DFT results

Crystal, Case, Method, Result
SiH2Cl2 adsorbed on Si-terminated PtSi(011) (axes b < a < c) precovered with 3.8 CH3 per nm², surface cell area 1.58 nm², rev-vdW-DF2, Cl-Si bond length within the adsorbate 2.07 Å; Si-H bond length within the adsorbate 1.48 Å
"SiCl4(ads) on NbSi2(10-12) (Si-term., 3.9 CH3O/nm² preadsorbed)", surface cell area 1.53 nm², rev-vdW-DF2, Cl-Si bond length within the adsorbate 2.04 Å